First-principles data

compound  space group  system  method  remark  result  experiment
Ga3Al4P7  R3m  neutral Cu interstitial (Cu_i), 42-atom cell, from the pure elements  GGA-PBE  doubtful: it includes the strain energy of another functional's geometry  E_form 1.98 eV  -
L12 Fe3Pt  Pm-3m  (111) surface, 6.4 Å film  WC  -  vacuum work function 4.94 eV  -
Bi6TeSe5  P3m1  P-on-Se substitution (P_Se) (site 4 of 5), 1 in 15  GGA-PBE  doubtful  total magnetic moment per cell 0.000 μ_B; highest spin magnetic moment among all atomic sites 0.000 μ_B  -
Zr2InC MAX phase  -  Cd-on-In substitution (Cd_In), 1 in 8  DFT-LDA  -  electronic DOS in a window of about ±0.4 eV centered on the Fermi energy 0.404 states/eV per atom  -
SnGeSi4 (010) surface  Cm  4.0 Å film, hydrogen-capped  GGA-PBEsol  -  film thickness t between the outermost non-hydrogen atom centers 2.356 Å; shortest distance between non-H atoms 2.340 Å  -
galena (PbS)  Fm-3m  -  GGA-PBE  -  isotropic shear modulus μ (Hill approximation) 29.68 GPa; Hill-averaged Young's modulus 74.91 GPa; C11 122.5 GPa; C12 17.52 GPa; C44 19.87 GPa; Poisson's ratio from the Hill-averaged bulk and shear moduli 0.262  shear modulus = 33 GPa (cubic, 293 K, polycrystal average from single-crystal data), Young's modulus = 83.3 GPa (galena, isotropic mean value for mineral), C11 = 127 GPa (rock salt, 300 K), C12 = 28.9 GPa (galena, 298 K), C44 = 25 GPa (single crystal), Poisson's ratio = 0.28 (galena, isotropic mean value for mineral)
HfTi2MoN4  P3m1  Zr-on-Hf substitution (Zr_Hf), 1 in 4  PET-OMat-S (machine-learned potential)  -  substitutional energy 0.07 eV  -
CuPt-ordered InAlP2  R3m  (11-20) surface, 4.1 Å film  HSE06@PBE  -  ionization energy 6.21 eV  -
SiO2  P6222  -  GGA-PBEsol  -  conduction-band effective mass 0.52 m₀  SiO2 (amorphous): electron mass = 0.5 m_e (film, tunnelling effective mass, thermally grown thin oxide, Fowler-Nordheim tunnelling)
wurtzite ZnS (10-10) surface  -  13.0 Å film  revPBE+D3  -  CBM depth below vacuum 3.27 eV  ZnS (zincblende, F-43m): electron affinity = 3.9 eV
HfSi4C5  I-4  N-on-C substitution (N_C) (next to 4 Si), 1 in 20  GGA-PBEsol  -  substitutional energy -0.90 eV  -
thortveitite-type Mg2As2O7  C2/m  -  GGA-PBE  -  closest atom–atom distance 1.705 Å  -
Ni2AuIn2 (11-20) surface  P3m1  8.6 Å film  GGA-PBEsol  -  mean distance to the closest neighbouring atom 2.554 Å; slab thickness between the outermost nuclei 6.922 Å; closest atom–atom distance 2.506 Å  -
VCrTe3  R-3  -  revPBE  doubtful: it includes the strain energy of another functional's geometry  mixing enthalpy with respect to R-3 V2Te3 and R-3 Cr2Te3 22.29 meV/atom  -
La2O2Te  I4/mmm  -  HSE06 hybrid DFT  -  theoretical smallest direct gap 3.061 eV  -
W3MoTe8  Pm  -  GGA-PBE  -  electronic DOS in a window of about ±0.4 eV centered on the Fermi energy 0.311 states/eV per atom  -
hexagonal CdS  -  In-on-Cd substitution (In_Cd), 1 in 18  GGA-PBEsol  -  a-axis lattice constant 4.131 Å; c-axis length 6.744 Å; ⟨dNN⟩ (dopant site, 4-fold coordination) 2.538 Å; atomic volume change ΔΩ/Ω0 1.002 %  -
TiV3O8  Cmmm  neutral vacant vanadium site (Va_V) (site 2 of 2), 24-atom cell  GGA-PBEsol  -  average outward relaxation of the first-neighbor shell around the defect 0.164 Å; maximum host-atom displacement 0.324 Å  -
MgZn4S5  R3m  -  GGA-PBE  -  conduction-band effective mass 0.18 m₀  -
Sr2CuO4  I4/mmm  (001) surface, 6.0 Å film  r2SCAN meta-GGA  doubtful  electronic DOS in a window of about ±0.2 eV centered on the Fermi energy 0.291 states/eV per atom  -
NaCl-type SrTe  -  I-on-Te substitution (I_Te), 1 in 16  GGA-PBE  doubtful  total magnetic moment per cell 0.134 μ_B; highest spin magnetic moment among all atomic sites 0.004 μ_B  -
Hf2SnS2Se4  Cm  -  r²SCAN+D3(BJ)  -  enthalpy of formation -1.23 eV/atom  -
WSSe  -  neutral vacant W site (Va_W) in a sheet, 36-atom cell  HSE06@PBE  doubtful  CBM depth below vacuum 4.57 eV  -
HfO2  Pbca  neutral Hf vacancy, 24-atom cell, O-rich  SevenNet-0 (machine-learned potential)  -  E_form 4.75 eV  -
CoPtAl2 (010) surface  Pmc21  20.6 Å film  GGA-PBEsol  -  mean distance to the closest neighbouring atom 2.429 Å; slab thickness between the outermost nuclei 19.40 Å; closest atom–atom distance 2.350 Å  -
AsFe2SbO6  R3m  neutral H interstitial, 30-atom cell  GGA-PBE  -  maximum host-atom displacement 0.277 Å  -
MoSSe  P-3m1  neutral Mo self-interstitial (Mo_i), 24-atom cell, from the pure elements  DFT-LDA  doubtful: it includes the strain energy of another functional's geometry  E_form 1.28 eV  -
wurtzite GaP (10-10) surface  P63mc  6.7 Å film  revPBE  -  CBM depth below vacuum 3.70 eV  GaP (cubic, F-43m): electron affinity = 3.8 eV
Pb4O2SeTe  P2/m  -  B3LYP  doubtful: the k-points may have missed a band edge, or a crossing of bands  theoretical band gap Eg 0.42 eV  -
AgInSTe  R3m  (11-20) surface, 4.0 Å film  PBE+D3(BJ)  -  CBM depth below vacuum 3.30 eV  -
ScTaRu2Si2  Pmn21  neutral Ru-on-Ta antisite (Ru_Ta), 24-atom cell, from the pure elements  PET-OMat-S (machine-learned potential)  -  E_form 0.73 eV  -
BaCaTi2O6  P4/mmm  -  GGA-PBE  -  a-axis lattice constant 5.609 Å; c-axis length 3.950 Å; volumetric mass density 4.932 g cm⁻³; mean distance to the closest neighbouring atom 2.140 Å; mean bond length at the Ca site for 12-fold coordination 2.777 Å  -